When PrPd2Hg6Bi (I4/mmm) is calculated with r²SCAN+rVV10, the volume is 23.6 Å³/atom. We ran r²SCAN on cubic LaLuCo₄ (F4̄3m) and found that its formation energy is 0.00 eV/atom. When cubic Mg₂PdZn (Fm3̄m) is calculated with r²SCAN, the width of the hyperbolic range of photon energy is 0.00 eV, the chroma C* is 6, the lightness L* is 90, the redness a* is -6, the yellowness b* is -1 and the least plasma energy over polarisations is 8.22 eV. We ran r²SCAN+rVV10 on hexagonal CaGaAlAs₂ (P6₃mc) and found that its computed band gap is 0.50 eV.